Simulation summary

[DD-PBE0 on HSE06 geometries] alpha-quartz silica, point defect Y_Si, charge 0, spin 1/2, about C1 symmetry, nucleus: O with 1 Si at 1.67 Å and 1 Y at 2.59 Å, with the most spin: isotropic ¹⁷O hyperfine coupling a = -55.1 MHz, axial ¹⁷O hyperfine coupling b (A∥ = a + 2b) = -137 MHz, quadrupole coupling eQVzz/h of ¹⁷O = -15.8 MHz, net spin on the atom (in its Voronoi cell) = 0.945 electrons